| compound | symmetry | system | functional | result |
|---|---|---|---|---|
| Y<sub>2</sub>GeSiO<sub>7</sub> | #8 | -1% uniaxial strain along [001] | RPBE | theoretical band gap E<sub>g</sub> 4.58 eV |
| Re3B | Cmcm | at 3 GPa | r2SCAN meta-GGA | DOS within ~0.2 eV of E<sub>F</sub> 0.522 states/eV per atom |
| α-LiGaO<sub>2</sub> | - | - | MACE-MPA-0 (machine-learned potential) | energy relative to the Pna21 phase 59.66 meV per atom |
| Ga8N5P3 | P3m1 | -1.5% biaxial strain in the (0001) plane | DFT (PBE) | lattice strain perpendicular to the (0001) planes 0.717 % |